Simulation summary

r2SCAN+rVV10 run on AlN(0001) with every outermost Al singly capped (NH2:NH3 = 3:1), etch step *Al + *NH2 + HCl(g) + H2O(g) → *Al-Cl + H2O(g) + NH3(g) (HCl turning NH2 into NH3, with H2O as the proton's relay), 1.00 nm² cell (remark: the polar slab has an unscreened field) finished: zero-point correction to the activation barrier (from an intermediate) = -0.02 eV, zero-point contribution to the energy of the transition state above the separated reactants = 0.26 eV, ZPVE correction to the pre-reaction co-adsorption energy of both molecules = 0.13 eV, ZPVE correction to ΔE_rxn (separated products relative to separated reactants) = 0.06 eV
r2SCAN+rVV10 run on hydrogen-passivated silicon (111) surface, reaction H* + H* → H2(g) (recombinative desorption) at two neighbouring top atoms (Si-H and Si-H), 1.15 nm² cell finished: zero-point correction to the activation barrier = -0.11 eV, ΔZPE of reaction (to separated products) = -0.16 eV